Computed values

CdO (P63mc); DFT-PBE; modulus of rigidity (Hill average): 18.52 GPa; VRH Young's modulus: 52.08 GPa; single-crystal elastic constant C11: 120.1 GPa; single-crystal elastic constant C12: 86.65 GPa; single-crystal elastic constant C13: 72.87 GPa; single-crystal elastic constant C33: 126.5 GPa
Cu5Ag2Co (P3m1); EAM (force field); modulus of rigidity (Hill average): 28.43 GPa; VRH Young's modulus: 79.12 GPa; single-crystal elastic constant C11: 154.2 GPa; single-crystal elastic constant C12: 110.1 GPa; single-crystal elastic constant C13: 89.77 GPa; single-crystal elastic constant C33: 212.8 GPa
SiSn (P63mc); DFT-PBEsol; modulus of rigidity (Hill average): 37.65 GPa; VRH Young's modulus: 93.85 GPa; relative total energy (P3m1 phase taken as zero): 12.01 meV/atom; Poisson's ratio (Voigt–Reuss–Hill average): 0.246; Vickers hardness predicted by an empirical model: 5.686 GPa; polycrystalline longitudinal sound velocity: 4.970 km s⁻¹
AlGaSb2 (P-4m2); DFT (LDA); modulus of rigidity (Hill average): 31.39 GPa; VRH Young's modulus: 79.36 GPa; single-crystal elastic constant C11: 104.0 GPa; single-crystal elastic constant C12: 23.09 GPa; single-crystal elastic constant C13: 41.54 GPa